First-principles data

Er6Mn5O18 in P21/c was studied in r²SCAN+U (remark: 4f moments left out; the magnetic order is undecided), where its maximum on-site magnetic moment equals 3.30 μB, its magnetization equals 0.62 T and its energy gain of the FM state over the most stable alternative spin configuration equals 0.0 meV per magnetic atom.
Within r²SCAN+U, Cu2CdMn(AsO4)2 in C2/m is found to have an E_form of -1.39 eV/atom.
InTi3N5 in P63/mmc was studied in r2SCAN, where its net magnetic moment μ equals 0.00 μ_B/atom.
YNiTiS5 in Pbam was studied in r²SCAN+rVV10, where its density ρ equals 3.85 g/cc, its ΔE vs. competing phases equals 127 meV/atom, its energy of cohesion equals 5.05 eV/atom and its Fermi-level density of states equals 0.21 per eV per atom.
Within r²SCAN+U, InTiO3 in Pbca is found to have a net magnetic moment μ of 0.00 μ_B/atom.
Fe7Pt4Ga in Pmmm was studied in r2SCAN, where its rigidity modulus equals 46 GPa and its tensile modulus equals 129 GPa.
SrCuO in P4/nmm was studied in r2SCAN, where its density ρ equals 5.94 g/cc, its ΔE vs. competing phases equals 161 meV/atom, its energy of cohesion equals 4.67 eV/atom and its Fermi-level density of states equals 0.08 per eV per atom.
LuMoO4 in C2/c was studied in r²SCAN+U, where its rigidity modulus equals 80 GPa and its tensile modulus equals 208 GPa.